Relaxed structures from a DFT study of interstitial H near the interface of Al2O3 on cation-terminated In0.5Ga0.5As(001)

They can include metastable forms and reference structures, such as a clean host or a free molecule. Learned potentials proposed many of the starting structures, and made any amorphous part.

A periodic cell (Al58As48Ga28H3In28O98, charge -1), relaxed in HSE06:
263
Lattice="11.849 0 0 0 11.7451 0 0.4268 0.5867 31.418" pbc="T T T"
In 0.429 0.122 0.023
In 6.505 5.558 0.046
O 7.649 10.403 0.028
Ga 9.083 3.116 0.108
Ga 2.599 3.307 0.216
In 11.526 6.489 0.28
In 6.15 0.059 0.437
Ga 8.906 9.195 0.653
Ga 2.926 9.228 0.841
As 4.371 4.691 1.532
As 7.649 1.787 1.674
As 10.265 4.678 1.68
As 7.53 7.416 1.727
As 1.657 1.651 1.808
As 1.588 7.487 1.814
As 10.462 10.731 1.773
As 4.448 10.654 2.026
In 0.05 3.193 3.134
In 5.922 3.237 3.089
Ga 9.03 0.329 3.203
Ga 3.125 6.088 3.182
Ga 8.892 6.06 3.237
In 6.017 8.944 3.25
In 11.887 9.12 3.233
Ga 3 0.345 3.389
As 1.694 4.633 4.625
As 7.637 10.519 4.619
As 4.457 1.784 4.731
As 10.318 1.8 4.712
As 7.526 4.61 4.69
As 4.364 7.585 4.728
As 10.312 7.567 4.659
As 1.654 10.526 4.753
In 6.041 0.224 6.125
In 0.103 6.12 6.104
Ga 8.969 9.061 6.123
In 11.899 0.288 6.163
Ga 3.041 3.219 6.16
Ga 8.93 3.204 6.175
In 5.991 6.123 6.168
Ga 3.021 9.071 6.197
As 1.672 1.744 7.627
As 7.592 1.709 7.641
As 4.398 4.666 7.646
As 10.337 4.673 7.606
As 1.655 7.59 7.636
As 7.592 7.615 7.616
As 4.42 10.54 7.625
As 10.318 10.53 7.616
Ga 8.968 0.246 9.1
Ga 3.044 0.267 9.082
In 6.001 3.194 9.103
In 11.915 3.2 9.1
Ga 3.035 6.132 9.095
Ga 8.977 6.146 9.068
In 5.994 9.067 9.107
In 11.904 9.067 9.093
As 7.613 4.687 10.549
As 1.654 10.547 10.544
As 4.405 1.729 10.567
As 10.341 1.71 10.576
As 1.651 4.695 10.563
As 4.416 7.567 10.573
As 10.337 7.579 10.576
As 7.599 10.527 10.572
In 6.043 0.296 12.034
Ga 3.025 3.223 11.995
Ga 8.985 3.222 12.013
Ga 3.001 9.038 11.974
Ga 8.952 9.033 12.029
In 11.935 0.251 12.074
In 6.042 6.135 12.075
In 11.934 6.141 12.091
As 4.395 10.502 13.365
As 1.649 1.817 13.487
As 7.62 1.807 13.496
As 4.414 4.645 13.486
As 10.356 4.64 13.548
As 10.313 10.481 13.493
As 1.66 7.642 13.556
As 7.645 7.579 13.577
Ga 3.075 0.275 14.761
Ga 8.991 0.287 14.895
Ga 3.055 6.112 14.939
In 5.989 9.136 14.9
In 5.964 3.19 15.022
In 11.935 3.23 15.108
Ga 9.016 6.062 15.079
In 11.797 8.992 15.069
As 1.596 10.704 16.206
As 4.515 1.458 16.348
As 7.471 10.747 16.313
As 4.509 7.552 16.375
As 10.372 1.599 16.489
As 7.64 4.535 16.538
As 1.784 4.693 16.502
As 10.401 7.419 16.685
Ga 2.902 9.045 17.391
Ga 8.769 9.083 17.504
Ga 3.105 2.898 17.675
In 6.41 6.426 17.822
In 0.43 0.516 18.005
Ga 8.867 2.79 18.036
O 1.526 8.013 18.15
In 6.127 0.38 18.295
In 0.558 6.178 18.342
O 7.379 8.148 18.388
O 1.64 2.123 18.605
O 7.898 1.431 18.94
O 4.367 3.337 18.956
O 2.858 10.013 19.047
H 9.611 3.699 19.054
O 8.783 10.124 19.123
O 3.398 6.01 19.532
O 4.421 0.707 19.608
Al 1.398 8.999 19.593
O 5.759 10.246 19.661
O 0.773 4.61 19.789
Al 4.606 4.824 19.822
O 6.097 5.824 19.807
Al 7.243 9.279 19.763
O 11.549 9.355 19.858
O 11.664 11.787 19.915
Al 1.216 2.942 20.113
Al 10.22 10.654 20.122
Al 4.058 10.793 20.126
O 11.804 6.95 20.451
Al 4.549 2.216 20.658
Al 7.998 1.512 20.797
O 6.388 2.385 20.784
O 11.503 2.521 20.83
O 2.309 8.302 20.931
Al 3.136 6.794 21.028
O 9.609 0.512 21.105
O 2.666 2.861 21.135
O 7.249 8.204 21.202
Al 0.471 5.515 21.26
Al 11.051 8.35 21.339
O 4.756 4.022 21.408
Al 6.237 6.712 21.375
O 9.634 9.582 21.433
Al 11.463 0.857 21.611
O 8.607 3.095 21.612
O 3.056 10.668 21.673
Al 6.757 3.701 21.94
O 7.394 11.919 21.916
Al 10.341 3.294 21.973
O 2.134 5.642 21.982
O 4.595 6.89 21.986
O 4.496 1.048 22.191
O 10.973 4.927 22.254
O 1.275 0.956 22.374
Al 3.088 4.09 22.421
O 6.941 5.467 22.416
Al 2.204 9.239 22.45
O 9.935 7.41 22.45
Al 8.543 8.575 22.512
O 0.389 9.028 22.523
H 5.325 10.246 22.75
Al 5.855 11.742 22.732
Al 2.909 12.141 22.742
Al 9.085 11.471 22.758
O 10.946 11.432 22.988
O 11.066 2.331 23.26
O 6.447 2.953 23.539
Al 10.279 6.065 23.512
O 1.644 3.761 23.61
O 2.955 8.072 23.596
O 4.211 4.716 23.699
O 8.607 10.002 23.681
Al 1.071 2.076 23.782
Al 11.883 10.223 23.799
O 8.914 1.167 23.866
Al 3.928 6.528 23.904
O 7.717 7.744 23.876
O 1.859 10.311 24.04
Al 7.187 6.098 24.133
O 2.845 1.292 24.313
O 8.94 5.246 24.279
Al 7.39 1.754 24.423
O 11.787 6.396 24.42
O 6.27 12.159 24.434
O 5.452 6.967 24.646
Al 5.424 3.919 24.681
Al 1.225 5.15 24.703
Al 10.342 1.699 24.894
Al 2.483 8.952 25.049
Al 8.271 8.982 25.13
O 12.126 1.47 25.231
O 2.677 5.986 25.213
O 11.086 9.582 25.225
O 6.796 4.821 25.316
O 6.462 9.593 25.507
O 9.561 7.596 25.587
Al 8.547 4.144 25.683
Al 11.481 7.803 25.708
O 10.263 3.369 25.757
Al 3.677 1.43 25.876
O 7.864 2.476 25.942
O 4.67 2.953 25.927
Al 5.491 8.186 25.907
Al 6.121 11.25 25.942
O 9.774 0.501 26.249
O 1.325 8.357 26.199
O 3.811 8.777 26.17
O 1.054 4.381 26.288
O 4.598 11.83 26.574
O 8.704 9.704 26.743
Al 10.369 10.515 26.704
Al 0.735 1.093 26.85
Al 2.714 5.216 26.959
Al 9.486 6.615 27.042
O 11.243 6.572 27.035
O 2.397 1.5 27.111
Al 11.449 3.707 27.057
O 4.514 5.527 27.067
O 12.111 11.218 27.063
O 8.797 5.024 27.238
O 6.648 7.554 27.162
Al 8.477 1.274 27.327
O 6.938 12.1 27.269
Al 4.871 3.824 27.638
Al 2.695 8.194 27.598
O 11.539 2.107 27.865
O 2.028 6.541 27.976
O 3.077 3.849 28.103
Al 7.85 8.764 28.098
Al 5.63 6.398 28.16
O 10.979 9.393 28.181
Al 5.42 0.596 28.376
O 4.91 2.269 28.444
O 6.339 4.663 28.447
Al 12.231 6.21 28.413
O 4.273 7.813 28.429
O 8.839 2.663 28.487
O 9.013 7.39 28.494
Al 0.426 10.458 28.611
Al 3.079 2.087 28.714
Al 8.049 4.224 28.7
O 11.777 4.522 28.661
O 2.048 9.636 28.665
O 6.462 9.77 28.777
O 9.153 12.024 28.808
O 3.753 12.031 29.149
Al 10.469 1.422 29.183
Al 10.191 8.415 29.463
Al 5.338 8.648 29.523
O 8.735 9.47 29.547
Al 7.87 11.004 29.632
O 11.599 7.16 29.686
Al 3.102 10.576 29.746
O 11.729 11.804 29.689
O 6.178 7.102 29.82
O 6.491 12.188 29.824
O 1.721 2.187 29.901
Al 0.593 3.546 29.996
O 8.321 4.71 30.444
O 10.852 2.684 30.544
H 4.086 3.336 30.632
O 4.269 9.513 30.599
O 1.424 4.668 31.072
O 10.562 8.695 31.226
O 2.171 10.838 31.218

A periodic cell (Al58As48Ga28H2In28O98), relaxed in r2SCAN:
262
Lattice="11.849 0 0 0 11.7451 0 0.4268 0.5867 31.418" pbc="T T T"
In 0.433 0.119 0.035
In 6.546 5.554 0.048
O 7.66 10.395 0.04
Ga 9.108 3.111 0.13
Ga 2.628 3.321 0.237
In 11.567 6.464 0.287
In 6.152 0.072 0.413
Ga 8.931 9.188 0.671
Ga 2.935 9.224 0.859
As 4.378 4.712 1.523
As 7.657 1.787 1.666
As 10.272 4.679 1.689
As 7.545 7.42 1.728
As 1.672 1.657 1.808
As 1.606 7.484 1.824
As 10.466 10.74 1.777
As 4.451 10.67 2.013
In 0.059 3.191 3.141
In 5.922 3.242 3.082
Ga 9.031 0.331 3.204
Ga 3.133 6.092 3.193
Ga 8.897 6.063 3.242
In 6.021 8.956 3.239
In 0.044 9.122 3.233
Ga 3.005 0.351 3.39
As 1.704 4.636 4.628
As 7.643 10.524 4.616
As 4.457 1.792 4.729
As 10.313 1.804 4.712
As 7.529 4.612 4.687
As 4.367 7.598 4.725
As 10.311 7.573 4.657
As 1.662 10.53 4.75
In 6.043 0.23 6.122
In 0.105 6.126 6.102
Ga 8.97 9.066 6.12
In 11.9 0.29 6.16
Ga 3.045 3.222 6.16
Ga 8.928 3.209 6.174
In 5.993 6.13 6.164
Ga 3.022 9.078 6.195
As 7.594 1.716 7.64
As 1.675 1.75 7.624
As 4.394 4.675 7.643
As 10.33 4.681 7.603
As 1.659 7.597 7.634
As 7.597 7.623 7.614
As 4.414 10.55 7.623
As 10.312 10.537 7.614
Ga 3.041 0.276 9.078
Ga 8.964 0.253 9.094
In 5.998 3.203 9.1
In 11.912 3.207 9.093
Ga 3.032 6.139 9.089
Ga 8.976 6.155 9.064
In 5.992 9.075 9.101
In 11.9 9.072 9.089
As 7.614 4.698 10.546
As 1.652 10.556 10.539
As 4.394 1.741 10.566
As 10.331 1.719 10.572
As 1.649 4.704 10.559
As 4.407 7.575 10.568
As 10.328 7.587 10.578
As 7.599 10.536 10.569
In 6.039 0.307 12.024
Ga 3.017 3.234 11.99
Ga 8.981 3.233 12.004
Ga 2.996 9.047 11.961
Ga 8.948 9.045 12.024
In 11.926 0.258 12.065
In 6.036 6.146 12.066
In 11.929 6.147 12.087
As 4.386 10.509 13.355
As 1.641 1.826 13.482
As 7.62 1.819 13.49
As 4.403 4.658 13.484
As 1.66 7.654 13.55
As 10.299 10.494 13.496
As 10.348 4.643 13.551
As 7.64 7.592 13.577
Ga 3.061 0.278 14.737
Ga 8.985 0.308 14.891
Ga 3.05 6.13 14.929
In 5.978 9.146 14.896
In 5.958 3.2 15.007
In 11.924 3.226 15.114
Ga 9.003 6.069 15.061
In 11.796 9.002 15.057
As 1.598 10.711 16.201
As 4.49 1.468 16.327
As 7.463 10.768 16.31
As 4.495 7.571 16.385
As 10.352 1.595 16.514
As 7.631 4.548 16.534
As 1.773 4.721 16.489
As 10.369 7.445 16.675
Ga 2.891 9.065 17.399
Ga 8.762 9.123 17.508
Ga 3.082 2.922 17.624
In 6.418 6.46 17.802
In 0.429 0.497 18.012
Ga 8.856 2.834 18.021
O 1.521 8.011 18.144
In 6.085 0.392 18.267
In 0.472 6.204 18.286
O 7.394 8.168 18.41
O 1.623 2.143 18.572
O 4.371 3.315 18.938
O 7.817 1.527 18.967
H 9.608 3.711 19.059
O 2.821 10.029 19.081
O 8.77 10.172 19.137
O 3.42 6.008 19.504
O 4.365 0.699 19.621
Al 1.371 8.98 19.59
O 5.747 10.245 19.679
O 0.711 4.65 19.751
Al 4.631 4.829 19.772
O 6.133 5.811 19.804
Al 7.245 9.301 19.779
O 11.527 9.368 19.85
Al 1.152 2.984 20.048
O 11.677 11.8 19.951
Al 10.222 10.67 20.126
Al 4.061 10.776 20.136
O 11.801 6.992 20.463
Al 4.37 2.241 20.587
Al 8.037 1.465 20.779
O 11.477 2.536 20.82
O 2.309 8.297 20.927
O 6.3 2.163 21.02
Al 3.14 6.788 20.998
O 9.604 0.522 21.12
O 2.616 2.945 21.053
Al 0.449 5.538 21.241
O 7.24 8.218 21.223
O 4.805 4 21.351
Al 6.242 6.712 21.371
Al 11.045 8.375 21.351
O 9.626 9.607 21.449
Al 11.464 0.878 21.635
O 8.556 3.104 21.573
O 3.244 10.594 21.785
Al 6.74 3.713 21.913
O 7.38 11.901 21.947
Al 10.316 3.308 21.964
O 2.125 5.647 21.958
O 4.592 6.885 21.98
O 4.292 1.188 22.202
O 10.956 4.938 22.246
O 1.291 0.934 22.381
Al 3.048 4.092 22.395
O 6.93 5.447 22.419
O 9.943 7.43 22.469
Al 8.543 8.582 22.528
O 0.407 9.061 22.521
Al 2.23 9.208 22.452
Al 5.977 1.032 22.588
Al 9.054 11.463 22.788
Al 2.874 12.038 22.855
O 10.926 11.45 23.021
O 11.053 2.316 23.239
O 6.401 2.779 23.498
Al 10.286 6.077 23.523
O 1.641 3.748 23.594
O 4.218 4.681 23.648
O 2.965 8.069 23.619
O 8.617 9.992 23.713
Al 1.086 2.062 23.795
Al 11.886 10.241 23.809
O 8.883 1.181 23.898
Al 3.928 6.51 23.898
O 7.717 7.724 23.878
O 1.896 10.349 24.03
Al 7.181 6.081 24.133
O 8.945 5.238 24.274
O 2.813 1.265 24.373
O 11.808 6.39 24.415
O 6.191 12.197 24.357
Al 7.405 1.7 24.609
O 5.458 6.928 24.646
Al 5.383 3.875 24.667
Al 1.228 5.131 24.708
Al 10.357 1.677 24.892
Al 2.501 8.973 25.066
Al 8.273 8.957 25.143
O 12.128 1.45 25.233
O 6.797 4.731 25.237
O 2.698 5.949 25.2
O 11.101 9.571 25.226
O 6.446 9.572 25.453
O 9.579 7.572 25.58
O 10.278 3.356 25.743
Al 8.579 4.14 25.684
Al 11.501 7.794 25.713
Al 3.659 1.399 25.915
O 4.667 2.912 25.919
Al 5.501 8.16 25.907
Al 6.078 11.229 25.857
O 7.868 2.505 26.044
O 1.341 8.353 26.197
O 3.83 8.766 26.178
O 9.768 12.228 26.242
O 1.073 4.346 26.285
O 4.572 11.772 26.557
Al 10.369 10.495 26.717
O 8.701 9.675 26.753
Al 0.735 1.071 26.863
Al 2.738 5.188 26.962
O 4.546 5.497 27.047
O 11.269 6.55 27.032
Al 9.511 6.598 27.049
O 2.392 1.484 27.147
Al 11.462 3.684 27.064
O 6.674 7.525 27.139
O 12.118 11.192 27.064
O 8.807 5.006 27.236
O 6.935 12.082 27.175
Al 8.487 1.233 27.367
Al 4.897 3.797 27.647
Al 2.712 8.176 27.612
O 11.528 2.082 27.862
O 2.047 6.518 27.964
O 3.107 3.831 28.115
Al 7.859 8.731 28.114
Al 5.654 6.375 28.159
O 10.981 9.368 28.183
Al 5.433 0.542 28.352
O 4.931 2.223 28.412
O 6.364 4.633 28.445
Al 0.403 6.19 28.421
O 4.296 7.782 28.429
O 8.874 2.627 28.527
O 9.031 7.361 28.501
Al 0.43 10.435 28.623
Al 3.099 2.065 28.743
Al 8.078 4.198 28.714
O 11.793 4.501 28.664
O 2.058 9.611 28.669
O 6.466 9.754 28.766
O 9.166 11.975 28.799
Al 10.468 1.411 29.203
O 3.772 12.004 29.156
Al 10.207 8.39 29.483
Al 5.35 8.629 29.535
O 8.737 9.429 29.569
O 11.616 7.145 29.686
Al 7.89 10.967 29.655
O 11.731 11.787 29.691
O 6.223 7.093 29.8
Al 3.109 10.553 29.76
O 6.528 12.172 29.782
O 1.729 2.174 29.907
Al 0.61 3.541 30.017
O 8.36 4.704 30.441
O 10.878 2.669 30.563
H 4.083 3.319 30.635
O 4.28 9.491 30.609
O 1.45 4.685 31.066
O 10.595 8.695 31.235
O 2.169 10.82 31.224
